Calculated properties

## gas-phase ion-pair formation e⁻ + CoMe2 → CoMe⁺ + CH3⁻ + e⁻
r2SCAN-D4//ωB97X-D3(BJ) results
remark: not checked against measurements
Eth (thermochemical, 0 K): 9.67 eV

## the gas-phase ion-pair formation e⁻ + ZnMe(StBu) → Zn(StBu)⁺ + CH3⁻ + e⁻
ωB97M-V//ωB97X-D3(BJ) results
remark: not checked against measurements
Eth (thermochemical, 0 K): 10.59 eV

## gas-phase EI fragmentation pathway MoOCl2 + e⁻ → MoOCl + Cl⁺ + 2e⁻
B2GP-PLYP-D3(BJ)//ωB97X-D3(BJ) results
remark: not checked against measurements
Eth (thermochemical, 0 K): 17.33 eV

## gas-phase dissociative electron attachment e⁻ + AlPhCl → AlCl⁻ + Ph
CCSD(T)//ωB97X-D3(BJ) results
remark: not checked against measurements
Eth (thermochemical, 0 K): 1.76 eV

## dissociative attachment process e + TaClBr4 → Br⁻ + TaClBr3 in the gas phase
B2GP-PLYP-D3(BJ)//ωB97X-D3(BJ) results
remark: not checked against measurements
Eth (thermochemical, 0 K): -0.17 eV

## the gas-phase ion-pair formation e⁻ + CF3I → CF2I⁺ + F⁻ + e⁻
r2SCAN-D4//ωB97X-D3(BJ) results
remark: not checked against measurements
Eth (thermochemical, 0 K): 9.86 eV

## the gas-phase dissociative ionization e⁻ + ZrF2(NH2) → ZrF(NH2)⁺ + F + 2 e⁻
ωB97M-V//ωB97X-D3(BJ) results
remark: not checked against measurements
Eth (thermochemical, 0 K): 13.46 eV

## the gas-phase ion-pair formation e⁻ + Ta(CH2Ph)Cl4 → TaCl4⁻ + CH2Ph⁺ + e⁻
ωB97M-V//ωB97X-D3(BJ) results
remark: not checked against measurements; a ground state's spin is unsure
Eth (thermochemical, 0 K): 7.22 eV

## gas-phase dissociative electron attachment e⁻ + ZnCpMe → ZnCp⁻ + CH3
r2SCAN-D4//ωB97X-D3(BJ) results
remark: not checked against measurements
Eth (thermochemical, 0 K): 1.13 eV

## gas-phase dissociative electron attachment e⁻ + Ti(MeCp)F3 → Ti(MeCp)F2 + F⁻
ωB97M-V//ωB97X-D3(BJ) results
remark: not checked against measurements
Eth (thermochemical, 0 K): 1.88 eV

## gas-phase DEA reaction e⁻ + HF → F + H⁻
PBE0-D3(BJ)//ωB97X-D3(BJ) results
remark: not checked against measurements
Eth (thermochemical, 0 K): 5.04 eV

## gas-phase dissociative ionization e⁻ + MoOCl(OtBu) → MoCl(OtBu)⁺ + O + 2 e⁻
r2SCAN-D4//ωB97X-D3(BJ) results
remark: not checked against measurements
Eth (thermochemical, 0 K): 13.85 eV